{"compound": "substitutional Si on the Hf site in the Pt(111)/m-HfO₂(010)/Pt(111) metal–insulator–metal stack", "system": "in monoclinic HfO₂, 3.2 Å from the outermost electrode layer at interface 1, site with 7 O nearest neighbours, areal density 9.4×10¹³ cm⁻²", "method": "DFT-PBEsol", "remark": "one site in one model; the defect moves or rebonds away from this site", "Bader electrons gained by the electrode from the defect": -0.09, "net Bader charge of the Si atom [e]": 3.22}
{"compound": "the gas-phase dissociation AlMe(NHtBu) → Al(NHtBu) + CH3", "method": "CCSD(T)//ωB97X-D3(BJ)", "remark": "not checked against measurements", "bond dissociation energy D_0 [eV]": 1.64}
{"compound": "In-Zn-O in the amorphous phase (In:Zn at. ratio 2:1)", "system": "In atom (bonded to 6 O; 2.73 Å from the defect) at interstitial H (charge +1; as a hydroxyl; nearest metals Zn at 2.4 Å, Zn at 2.5 Å, In at 2.6 Å, In at 2.7 Å and In at 2.9 Å)", "method": "HSE06 on r2SCAN geometries", "remark": "such values missed their lab check, which had only other elements; a learned potential made the glass", "quadrupole coupling constant C_Q of ¹¹⁵In [MHz]": -144}
{"compound": "oxygen at the Σ5 [001](210) symmetrical tilt grain boundary in fcc rhodium", "system": "interstitial solute, 1.24×10¹⁴ atoms/cm²", "method": "LAK + Landauer transport", "remark": "the same calculation in r2SCAN missed its lab check on pure metals' clean boundaries; may not be converged", "RA_doped − RA_clean [fΩ m²]": 0.033, "resistance-area product [fΩ m²]": 0.334, "mean reflection coefficient for electrons [%]": 44.2, "G/A (Landauer) [×10¹⁵ S/m²]": 1.322}
{"compound": "substitutional F on the O site in amorphous In-Ga-O (In:Ga = 2:1)", "system": "oxygen site, original nearest neighbors: Ga 1.90 Å, In 2.03 Å, In 2.18 Å", "method": "HISS", "remark": "a learned potential made the glass; not checked against measurements; one site in one model; includes a lasting rearrangement of the glass", "(1+/1-) transition level below the conduction band [eV]": -0.65}
{"compound": "a regular Si-O bond near the interface of amorphous SiO2 on amorphous InGaZnO4", "system": "0.1 Å into the amorphous InGaZnO4 from interface 2, total charge 0, reaction: Si-O + H2 → Si-H + H-O", "method": "DFT-r2SCAN", "remark": "one path at one site in one model; an end point may not be fully relaxed; more than one step, with one saddle converged; the path dips below its start; the path dips below its end; the products have a lower arrangement; only H's modes are counted, with one too many at the saddle; not checked against measurements", "change in forward barrier height due to zero-point energy, for hydrogen [eV]": 0.010, "ZPE correction to Ea,fwd with D in place of H [eV]": 0.007, "zero-point energy correction to the reverse barrier for hydrogen [eV]": -0.145, "change in reverse barrier height due to zero-point energy, D case [eV]": -0.103, "change in reaction energy due to zero-point energy, for hydrogen [eV]": 0.155, "ΔE_ZPE (reaction, D) [eV]": 0.110}
{"compound": "gas-phase dissociation of the loosely bound C₂H₅I⁻ complex into CH₂I⁻ and CH₃", "system": "parent molecule: iodoethane", "method": "ωB97M-V//ωB97X-D3(BJ)", "remark": "not checked against measurements", "D(0 K) [eV]": 3.50}
{"compound": "tetragonal PbZr₀.₅Ti₀.₅O₃(001) thin film (space group P4mm) with platinum (001) top and bottom electrodes shorted together", "system": "17 cation planes thick, ending in PbO, ordered alloy, fcc Pt strained to fit the film, abrupt single-domain model", "method": "TASK on r2SCAN+rVV10 geometries", "remark": "the same calculation in r2SCAN+rVV10 missed its lab check; includes any change in the interface's bonding", "change in electron Schottky barrier height on polarization reversal (P away from minus toward the electrode) [eV]": 0.55}
{"compound": "gas-phase ligand exchange MoH2Cp2 + SiH2I2 → MoHCp2I + SiH3I", "method": "r2SCAN-D4//ωB97X-D3(BJ)", "remark": "not checked against measurements; part of the path wasn't followed, so the barrier may be higher", "ΔH‡ (298 K, singlet path, vs. separated reactants) [kJ/mol]": 89.7}
{"compound": "the gas-phase dissociative ionization e⁻ + WO2(OH) → WO2 + OH⁺ + 2 e⁻", "method": "PBE0-D3(BJ)//ωB97X-D3(BJ)", "remark": "not checked against measurements", "0 K thermochemical threshold energy [eV]": 18.23}
{"compound": "one Ta atom on suspended single-layer 1T-SnS₂ with a closest-spaced pair of V_S, one per face", "system": "at the lowest-energy site", "method": "r2SCAN+rVV10", "remark": "a lower state that displaces an atom of the sheet isn't counted", "out-of-plane distance from the center plane of the sheet [Å]": 1.31, "Bader partial charge of tantalum [e]": 1.39, "Hirshfeld spin population of Ta, N↑ − N↓ [μ_B]": 0.69, "total magnetisation [μ_B]": 1, "d_min(Ta–S) [Å]": 2.28, "d_min(Ta–Sn) [Å]": 2.69}
{"compound": "amorphous In-Ga-Zn oxide (In:Ga:Zn = 1:1:4)", "system": "O atom (neighbours Ga at 1.82 Å (which has 4 O), Zn at 1.92 Å (4 O), In at 2.19 Å (6 O)), defect-free, quenched sample 2, 1 eV broadening, energy scale calibrated to ZnO's measured peak", "method": "r2SCAN with a full core hole", "remark": "such values missed their lab check; a learned potential made the glass", "onset energy of the oxygen K-edge NEXAFS spectrum at the 0.25 Mb level [eV]": 531.82, "O K-edge XAS centroid (528–548 eV) [eV]": 538.32, "O K-edge XANES peak energy (peak 1 of 4) [eV]": 534.5, "photon energy of O K-edge absorption peak 2 of 4 [eV]": 536.3, "O K-edge photoabsorption peak location (no. 3 of 4) [eV]": 538.7, "O K-edge NEXAFS peak position (4th of 4) [eV]": 541.0}
{"compound": "a-InGaZnO₄ (low density, 4.75 g/cc)", "system": "In atom (bonded to 5 O; 3.90 Å from the defect) at interstitial H (charge +1; as a hydroxyl; nearest metals Zn at 2.4 Å, In at 2.5 Å, Zn at 2.6 Å, Ga at 3.3 Å and Ga at 3.7 Å)", "method": "DFT-r2SCAN", "remark": "not checked against measurements; a learned potential made the glass; without the cell's charged background, about 0.2 eV higher per unit of positive charge; with the core hole its sign may differ", "initial-state ΔBE(In 1s) vs. the In mean in the defect-free film [eV]": -0.39, "ΔEB(In 1s, initial state) with respect to the same site in the defect-free cell [eV]": 0.06}
{"compound": "transformation of surface-bound MoO(NH) into surface-bound Mo(OH)N on the Mo/N-terminated (001) facet of β-phase Mo₂N", "method": "r2SCAN+rVV10//rev-vdW-DF2", "remark": "the same calculation in rev-vdW-DF2 missed its lab check", "activation energy from the adsorbed reactant [eV]": 2.86}
{"compound": "CH/HfN(100) with mixed Hf/N termination", "method": "r2SCAN+rVV10//rev-vdW-DF2", "remark": "the same calculation in rev-vdW-DF2 missed its lab check; the program warned about an electronic state", "formation energy ΔEf with respect to gaseous CH₄ and H₂ [eV]": 2.09}
{"compound": "cyclo-CH(O)CHCHCHCHCH adsorbed on Mo(110)", "method": "rev-vdW-DF2", "shortest adsorbate-to-substrate O–Mo bond distance [Å]": 2.11, "shortest adsorbate-to-substrate C–Mo bond distance [Å]": 2.21, "O–C bond length in the adsorbate [Å]": 1.49, "longest C–C bond in the adsorbed species [Å]": 1.52}